{"formula": "h-BN", "sg": "P63/mmc", "case": "(C_B–V_N) defect complex, at the measured lattice, charge -1, spin 1/2, about C1 symmetry, nucleus: N with 3 B at 1.42 to 1.63 Å, part of the defect, 2.8 Å from the atom with the most spin", "xc": "DD-PBE0 on HSE06 geometries", "remark": "this charge is never the stable one", "a_iso(¹⁴N) [MHz]": 0.24, "¹⁴N anisotropic hyperfine constant b (A∥ = a + 2b) [MHz]": 0.33, "¹⁴N nuclear quadrupole coupling constant [MHz]": -2.73, "N↑ − N↓ in the atom's Voronoi cell [electrons]": 0.004}
{"formula": "w-AlN", "case": "(Ge_Al–Ti_Al) defect complex, charge +1, spin 1/2, about Cs symmetry, nucleus: N with 3 Al at 1.85 to 1.89 Å and 1 Ti at 2.03 Å, 2.03 Å from the atom with the most spin", "xc": "DD-PBE0 on HSE06 geometries", "a_iso(¹⁴N) [MHz]": -1.87, "¹⁴N anisotropic hyperfine constant b (A∥ = a + 2b) [MHz]": 1.49, "¹⁴N nuclear quadrupole coupling constant [MHz]": 0.46, "N↑ − N↓ in the atom's Voronoi cell [electrons]": 0.031}
{"formula": "α-GaN", "case": "(Li_Ga–Si_Ga) defect complex, charge +1, spin 1, about C1 symmetry, nucleus: N with 3 Ga at 1.94 to 1.95 Å and 1 Li at 2.31 Å, with the most spin, mean of 2 alike", "xc": "r2SCAN on HSE06 geometries", "remark": "in a test radical the isotropic part was over 25% off the all-electron value", "a_iso(¹⁴N) [MHz]": 22.1, "¹⁴N anisotropic hyperfine constant b (A∥ = a + 2b) [MHz]": 15.4}